DFT results

triclinic Fe3Na5Sb2O10 in No. 1 | derived from displacements and Berry phases for the dielectric response (r2SCAN+U) | frequency of the softest polar mode 88 cm⁻¹
monoclinic V3TiO9 in No. 12 | derived from displacements and Berry phases for the dielectric response (r2SCAN+U) | frequency of the softest polar mode 115 cm⁻¹
rhombohedral WMn3O6 in No. 148 | derived from displacements and Berry phases for the dielectric response (r2SCAN+U+rVV10) | frequency of the softest polar mode 75 cm⁻¹
rhombohedral MoV3O6 in No. 146 | derived from displacements and Berry phases for the dielectric response (r2SCAN+U) | frequency of the softest polar mode 207 cm⁻¹
alpha-Mn3O4 | derived from displacements and Berry phases for the dielectric response (r2SCAN) | frequency of the softest polar mode 120 cm⁻¹
Na3TiF6 in P21/c | derived from displacements and Berry phases for the dielectric response (r2SCAN+U) | frequency of the softest polar mode 51 cm⁻¹
orthorhombic VMgO3 in No. 63 | derived from displacements and Berry phases for the dielectric response (r2SCAN) | frequency of the softest polar mode 159 cm⁻¹
spiroffite-type Co2Te3O8 | derived from displacements and Berry phases for the dielectric response (r2SCAN+U) | frequency of the softest polar mode 117 cm⁻¹
MgMnF5 in P-1 | derived from displacements and Berry phases for the dielectric response (r2SCAN+U) | frequency of the softest polar mode 100 cm⁻¹
SrFeSbO5 in Pbam | derived from displacements and Berry phases for the dielectric response (r2SCAN+U) | frequency of the softest polar mode 88 cm⁻¹
tetragonal MnMg3Te4 in No. 121 | derived from displacements and Berry phases for the dielectric response (r2SCAN) | frequency of the softest polar mode 179 cm⁻¹
triclinic V2CuO6 in No. 2 | derived from displacements and Berry phases for the dielectric response (r2SCAN+U) | frequency of the softest polar mode 109 cm⁻¹
Sr4V4O11 in Pm | derived from displacements and Berry phases for the dielectric response (r2SCAN+U) | frequency of the softest polar mode 97 cm⁻¹
orthorhombic CoBa2O3 in No. 71 | derived from displacements and Berry phases for the dielectric response (r2SCAN+rVV10) | frequency of the softest polar mode 133 cm⁻¹
monoclinic MnAsO4 in No. 14 | derived from displacements and Berry phases for the dielectric response (r2SCAN+U) | frequency of the softest polar mode 93 cm⁻¹
rhombohedral FeBiO3 | derived from displacements and Berry phases for the dielectric response (r2SCAN+U) | frequency of the softest polar mode 80 cm⁻¹
monoclinic Ba2CuAs2O8 in No. 12 | derived from displacements and Berry phases for the dielectric response (r2SCAN) | frequency of the softest polar mode 105 cm⁻¹
tetragonal TaCrO4 in No. 109 | derived from displacements and Berry phases for the dielectric response (r2SCAN+U) | frequency of the softest polar mode 113 cm⁻¹
double perovskite CuSr2TeO6 | derived from displacements and Berry phases for the dielectric response (r2SCAN+U) | frequency of the softest polar mode 143 cm⁻¹
Gd2W2O9 in P21/c | derived from displacements and Berry phases for the dielectric response (r2SCAN+U) | frequency of the softest polar mode 73 cm⁻¹
orthorhombic MoYO3 in No. 62 | derived from displacements and Berry phases for the dielectric response (r2SCAN) | frequency of the softest polar mode 120 cm⁻¹
monoclinic IrSrO4 in No. 15 | derived from displacements and Berry phases for the dielectric response (r2SCAN) | frequency of the softest polar mode 82 cm⁻¹
trigonal Ta2Mn4O9 in No. 165 | derived from displacements and Berry phases for the dielectric response (r2SCAN+U) | frequency of the softest polar mode 62 cm⁻¹
inverse spinel Fe2NiO4 in No. 74 | derived from displacements and Berry phases for the dielectric response (r2SCAN+U) | frequency of the softest polar mode 151 cm⁻¹
monoclinic Mn8Ba8O21 in No. 6 | derived from displacements and Berry phases for the dielectric response (r2SCAN+U) | frequency of the softest polar mode 59 cm⁻¹
perovskite VErO3 | derived from displacements and Berry phases for the dielectric response (r2SCAN+U) | frequency of the softest polar mode 130 cm⁻¹